Calculated properties

rev-vdW-DF2 run on SiH2CH3 adsorbed on Ru/Si-terminated CsCl-type RuSi(110) precovered with 8.2 CH3 per nm², 0.97 nm² cell (remark: this method missed its lab check on clean surfaces; the surface itself rearranges; the layer rearranges into a higher form than its reference, and a lower one may exist) finished: formation energy relative to CH₄(g), SiH₄(g) and H₂(g) = -0.20 eV, adsorption energy penalty vs. the clean surface (positive = weaker binding) = 0.96 eV
RPBE//rev-vdW-DF2 run on Al(EtCp)(CH3) adsorbed on Al-terminated NiAl(100) (remark: the same calculation in rev-vdW-DF2 missed its lab check; an adsorbate's ring lies on the surface, and has nearly left its metal; some starts fell apart, so it may be short-lived) finished: formation energy w.r.t. Al(s) + CH₄(g) + H₂(g) = 7.89 eV
HSE06 run on interstitial H near the SiO₂/Ge(001) interface, d = 4.2 Å into Ge, interface 2, q = +1: bonded to 2 Ge, q = -1: bonded to 1 Ge, E_F at VBM of Ge, referenced to H₂ molecules (remark: one site in one model; not checked against measurements) finished: formation energy of the defect with charge q = 0 = 1.44 eV
r2SCAN run on O_i in a-In₂O₃, site in which it sits as a peroxide ion with charge 0, the two O atoms having In neighbours at 2.16, 2.22 Å and at 2.11, 2.33, 2.53 Å respectively, Fermi level at E_CBM, μ_O = ½E_tot(O₂) (remark: a learned potential made the glass; not checked against measurements, and a related check on crystals missed; one site in one model) finished: formation energy at charge -2 = -0.48 eV
r2SCAN+rVV10//rev-vdW-DF2 run on adsorbed Ru(C₆H₆) on the Al-terminated (100) surface of RuAl at a preadsorbed Al coverage of 9.3 atoms nm⁻², 1.07 nm² of surface per periodic cell (remark: the same calculation in rev-vdW-DF2 missed its lab check on clean surfaces) finished: formation energy w.r.t. Ru(s) + CH₄(g) + H₂(g) = 5.14 eV, adsorption energy penalty vs. the clean surface (positive = weaker binding) = -1.37 eV
RPBE//rev-vdW-DF2 run on Ir(100) with adsorbed CHCCCO (remark: the same calculation in rev-vdW-DF2 missed its lab check) finished: formation energy relative to CH₄(g), H₂O(g) and H₂(g) = 6.32 eV
HSE06 run on interstitial O near the interface of Al2O3 on GaN(0001), 0.1 Å into the amorphous Al2O3 from interface 2, the N face, (000-1), of GaN against Al2O3, bonded to 3 Al at charge 0, bonded to 3 Al at charge -2, Fermi level at the VBM of GaN, against O2 molecules (remark: one site in one model; includes a wider rearrangement of the stack; the defect moves or rebonds away from this site; not converged with the cell's size; its depth differs with its charge; not checked against measurements) finished: formation energy of the defect with charge q = -1 = 2.56 eV, formation energy of the defect with charge q = -2 = 3.66 eV
r2SCAN run on one Si atom replacing C in the vicinity of the Al₂O₃/4H-SiC(0001) interface, 0.5 Å into the 4H-SiC from interface 2, the C face, (000-1), of 4H-SiC against Al2O3, at a site bonded to 1 O + 3 Si, Fermi level at the VBM of 4H-SiC, against Si and graphite (remark: one site in one model; involves a charge that breaks a bond of the interface's own; not checked against measurements) finished: formation energy of the defect with charge q = -2 = 3.09 eV
r2SCAN run on near-interfacial O_i defect in an a-Al₂O₃/a-In₃GaZn₂O₈ stack, 1.4 Å into the amorphous Al2O3 from interface 2, bonded to 1 Al + 2 O at charge +2, bonded to 3 Al + 1 In at charge -2, Fermi level at the VBM of amorphous In3GaZn2O8, against O2 molecules (remark: one site in one model; not checked against measurements) finished: formation energy of the defect with charge q = +1 = 1.68 eV, formation energy of the defect with charge q = 0 = 0.99 eV, formation energy of the defect with charge q = -1 = 1.61 eV
RPBE//rev-vdW-DF2 run on MoBr2 adsorbed on Mo(110) precovered with 6.2 Br per nm², 1.12 nm² cell (remark: the same calculation in rev-vdW-DF2 missed its lab check on clean surfaces) finished: formation energy w.r.t. Mo(s) + HBr(g) + H₂(g) = -0.22 eV, adsorption energy penalty vs. the clean surface (positive = weaker binding) = 2.25 eV
HSE06 run on Ga vacancy near the interface of a HfO₂ layer on a GaN(0001) substrate, interface 1 between Ga-polar GaN (0001) and HfO₂, 6.1 Å into the GaN, site with 4 N bonds, ε_F at VBM of GaN, α-Ga reference (remark: one site in one model; a broken-symmetry spin state; a hybrid's energy for a metal is a doubtful reference; not checked against measurements) finished: formation energy of the defect with charge q = +1 = 7.15 eV
HSE06 run on O_i near the SiO₂/4H-SiC(112̄0) interface, 1.1 Å into the 4H-SiC from interface 2, bonded to 2 Si at charge 0, bonded to 2 Si at charge -2, Fermi level at the VBM of 4H-SiC, against O2 molecules (remark: one site in one model; its rebonding leaves an atom further out short of a bond; not converged with the cell's size; its depth differs with its charge; not checked against measurements) finished: formation energy of the defect with charge q = -2 = 4.56 eV
rev-vdW-DF2 run on SiCl₂SiCl₃ on the Si-terminated tetragonal WSi₂(112) surface at an initial N coverage of 4.8 atoms/nm², 1.24 nm² of surface per periodic cell (remark: this method missed its lab check on clean surfaces; the surface itself rearranges; the layer rearranges into a lower form than its reference) finished: formation energy relative to HCl(g), SiH₄(g) and H₂(g) = -5.20 eV
HSE06 run on interstitial H near the interface of amorphous Al2O3 on β-Ga2O3(-201), 0.2 Å into the β-Ga2O3 from interface 1, bonded to 1 O at charge +1, bonded to 3 Al at charge -1, Fermi level at the VBM of β-Ga2O3, against H2 molecules (remark: one site in one model; its depth differs with its charge; not checked against measurements) finished: formation energy of the defect with charge q = +1 = -3.43 eV
r2SCAN+rVV10//rev-vdW-DF2 run on SiHCl₂ adsorbed on Si-terminated IrSi(011) (axes b < a < c) with 5.1 F per nm² adsorbed beforehand, 1.57 nm² of surface per periodic cell (remark: the same calculation in rev-vdW-DF2 missed its lab check on clean surfaces) finished: formation energy relative to HCl(g), SiH₄(g) and H₂(g) = -3.25 eV
optB88-vdW//rev-vdW-DF2 run on AlHI adsorbed on Al/Cu-terminated θ-CuAl2(101) (remark: the same calculation in rev-vdW-DF2 missed its lab check) finished: energy of formation from Al(s) and HI(g) = -1.70 eV
r2SCAN run on single As vacancy near where HfO₂ meets the Ga-terminated (001) face of GaAs, 1.8 Å into the GaAs from interface 1, the upper cation-terminated (001) face of GaAs against HfO2, at a site bonded to 4 Ga, Fermi level at the VBM of GaAs, against grey As (remark: one site in one model; not checked against measurements) finished: formation energy of the defect with charge q = +3 = 2.66 eV, formation energy of the defect with charge q = +2 = 2.79 eV, formation energy of the defect with charge q = +1 = 2.37 eV, formation energy of the defect with charge q = 0 = 2.97 eV, formation energy of the defect with charge q = -1 = 3.66 eV
HISS run on substitutional Ga on the Si site near the interface of Si₃N₄ on the polar faces of Al₀.₂₅Ga₀.₇₅N, 0.8 Å into the amorphous Si3N4 from interface 2, the N face, (000-1), of Al0.25Ga0.75N against Si3N4, at a site bonded to 4 N, Fermi level at the VBM of Al0.25Ga0.75N, against α-Ga and Si (remark: one site in one model; a hybrid's energy for a metal is a doubtful reference; not checked against measurements) finished: formation energy of the defect with charge q = 0 = 3.48 eV, formation energy of the defect with charge q = -1 = 4.92 eV
HSE06 (relaxed in HSE06) run on O interstitial in low-density amorphous InGaZnO₄ (5.53 g/cm³), at a site where it rests at charge 0 as a peroxide ion, with O bonded to Zn at 2.00 Å, Ga at 2.05 Å, In at 2.38 Å, and O bonded to Zn at 1.97 Å, Zn at 2.11 Å, Fermi level at the conduction band minimum, against ½O2 (remark: a learned potential made the glass; not checked against measurements, and a related check on crystals missed; one site in one model; includes a lasting rearrangement of the glass) finished: formation energy at charge -1 = -0.11 eV
HSE06 run on O atom in an interstitial position near the boundary between monoclinic HfO₂(001) and amorphous SiO₂, 6.3 Å into the monoclinic HfO2 from interface 1, bonded to 3 Hf + 1 O at charge +2, bonded to 3 Hf at charge -2, Fermi level at the VBM of monoclinic HfO2, against O2 molecules (remark: one site in one model; the defect moves or rebonds away from this site; its depth differs with its charge; not checked against measurements) finished: formation energy of the defect with charge q = -2 = 6.36 eV
optB88-vdW//rev-vdW-DF2 run on Nb(CH3) adsorbed on Si-terminated NbSi2(10-12) precovered with 9.8 Si per nm², 1.53 nm² cell (remark: the same calculation in rev-vdW-DF2 missed its lab check on clean surfaces) finished: formation energy w.r.t. Nb(s) + CH₄(g) + H₂(g) = -0.33 eV, adsorption energy penalty vs. the clean surface (positive = weaker binding) = -0.66 eV
r2SCAN+rVV10//rev-vdW-DF2 run on Rh(100) with adsorbed CHCHCHCHCCHCH (remark: the same calculation in rev-vdW-DF2 missed its lab check) finished: formation energy ΔE_f with respect to gaseous CH₄ and H₂ = 5.89 eV
HSE06 run on interstitial H near the interface of SiO2 on the polar faces of GaN, 1.2 Å into the GaN from interface 1, the Ga face, (0001), of GaN against SiO2, bonded to 1 N at charge +1, bonded to 1 Ga at charge -1, Fermi level at the VBM of GaN, against H2 molecules (remark: one site in one model; its depth differs with its charge; not checked against measurements) finished: formation energy of the defect with charge q = -1 = 2.50 eV
r2SCAN+rVV10//rev-vdW-DF2 run on Pt(111) with adsorbed SiH₂CH₃ (remark: the same calculation in rev-vdW-DF2 missed its lab check) finished: formation energy relative to CH₄(g), SiH₄(g) and H₂(g) = -1.32 eV
HSE06 run on O interstitial near the Al₂SiO₅/GaN(0001) interface, 0.4 Å into the amorphous Al2SiO5 from interface 2, the N face, (000-1), of GaN against Al2SiO5, bonded to 1 H + 1 N at charge 0, bonded to 2 Al at charge -2, Fermi level at the VBM of GaN, against O2 molecules (remark: one site in one model; includes a wider rearrangement of the stack; the defect moves or rebonds away from this site; not checked against measurements) finished: formation energy of the defect with charge q = -1 = 1.10 eV
HISS run on V_Si close to the interface between pseudomorphic Ge and Si(001), 2.1 Å into the Si from interface 1, at a site bonded to 4 Si, Fermi level at the VBM of Ge, against Si (remark: one site in one model; a nearby site is lower; not checked against measurements) finished: formation energy of the defect with charge q = -2 = 4.47 eV
r2SCAN+rVV10//rev-vdW-DF2 run on atomic C adsorbed on Al/Co-terminated CoAl(110) precovered with 14.3 Al per nm², 0.91 nm² of surface per periodic cell (remark: the same calculation in rev-vdW-DF2 missed its lab check on clean surfaces; the surface itself rearranges; the slab's lower magnetic state isn't used) finished: formation energy ΔE_f with respect to gaseous CH₄ and H₂ = 1.79 eV, adsorption energy penalty vs. the clean surface (positive = weaker binding) = 0.29 eV
HSE06 run on single H trapped at an O vacancy in amorphous In–W–O with an In:W cation ratio of 5:1, mean over 3 sites with 2 In around the site, Fermi level at the conduction band minimum, against ½O2 and ½H2 (remark: a learned potential made the glass; not checked against measurements; single trapped electrons weren't searched, and may be lower in hybrids) finished: formation energy at charge +1 = 3.19 eV
HISS run on V_N near the SiO₂/Al₀.₂₅Ga₀.₇₅N interface on the polar faces of Al₀.₂₅Ga₀.₇₅N, 0.7 Å into the Al0.25Ga0.75N from interface 2, the N face, (000-1), of Al0.25Ga0.75N against SiO2, at a site bonded to 1 Al + 2 Ga + 1 Si, Fermi level at the VBM of Al0.25Ga0.75N, against N2 molecules (remark: one site in one model; the defect moves or rebonds away from this site; includes a wider rearrangement of the stack; its rebonding leaves an atom further out short of a bond; not checked against measurements) finished: formation energy of the defect with charge q = +2 = -1.27 eV
optB88-vdW//rev-vdW-DF2 run on SiH3SiH2 adsorbed on Si-terminated CoSi2(111) precovered with 5.4 Co per nm², 1.12 nm² cell (remark: the same calculation in rev-vdW-DF2 missed its lab check on clean surfaces) finished: formation energy ΔE_f with respect to gaseous SiH₄ and H₂ = -2.64 eV
rev-vdW-DF2 run on atomic O adsorbed on Al/Rh-terminated RhAl(110) precovered with 8.9 O per nm², 1.01 nm² cell (remark: this method missed its lab check on clean surfaces; the surface itself rearranges; the layer rearranges into a higher form than its reference, and a lower one may exist; may include a further rebuilding of the surface) finished: formation energy ΔE_f with respect to gaseous H₂O and H₂ = -0.19 eV, adsorption energy penalty vs. the clean surface (positive = weaker binding) = 0.37 eV
optB88-vdW//rev-vdW-DF2 run on SiH2I adsorbed on Si-terminated NiSi2(111) precovered with 8.7 Cl per nm², 1.15 nm² cell (remark: the same calculation in rev-vdW-DF2 missed its lab check on clean surfaces; the surface itself rearranges; an adsorbed state may be short-lived) finished: formation energy relative to SiH₄(g), HI(g) and H₂(g) = -0.25 eV, adsorption energy penalty vs. the clean surface (positive = weaker binding) = 1.37 eV